Simulation summary

According to r²SCAN, Ru$_3$Pt$_2$Ag(010) in Cm, no. 8 (4.1 Å thick) has a work function of 4.62 eV.